Computed values

1. perovskite CaTiO3 with 2 Ca replaced by La and 2 Ti by Sc in a supercell of 8 formula units, one quasi-random cell, stress-free: DFT (LDA) (remark: not checked against measurements; the perovskite cell's tilts and polarity may come from its cation order) formation energy relative to 0.75 perovskite CaTiO3 + 0.25 perovskite LaScO3 69.7 meV per formula unit